Calculated properties

tetragonal YbGeN2 (I-42d, #122)
functional: r2SCAN+rVV10
crystal density: 8.74 g/cm³
decomposition energy (negative if stable): 99 meV per atom
atomisation energy per atom: 4.81 eV atom⁻¹

NiCoMnMo4B7N7SeS7Cl6 (P-3)
functional: r2SCAN+rVV10
crystal density: 3.67 g/cm³
decomposition energy (negative if stable): 32 meV per atom
atomisation energy per atom: 5.40 eV atom⁻¹